| crystal | symmetry | theory | result |
|---|---|---|---|
| MgRu2Se5 | Cmc21 | r²SCAN+rVV10 | cell volume per atom 18.9 Å³ per atom |
| Y₇Ge | C2/m | r²SCAN | largest atomic magnetic moment 0.34 Bohr magnetons; magnetization 0.00 T; Fermi-level spin polarization magnitude 0.00 %; energy gain of the FM state over the most stable alternative spin configuration -15 meV per magnetic atom |
| Co2FeGa | Cmcm | revTPSS | mass per unit volume 9.03 g/cm3; total density of states (TDOS) at E_F 0.21 per eV per atom |
| silver indium disulfide | R3̄m | r²SCAN | shear modulus of elasticity 21 GPa; elastic modulus (E) 57 GPa |